- the reaction Pt(acac)* + H* → Pt* + Hacac* on Si-terminated PtSi(011) (axes b < a < c), Hacac: acetylacetone (enol), acac: acetylacetonate: r2SCAN+rVV10//rev-vdW-DF2 (remark: the same calculation in rev-vdW-DF2 missed its lab check; the barrier may be far too high, as the path may not begin at the reactant's lowest pose) activation barrier from the separately adsorbed reactants 2.29 eV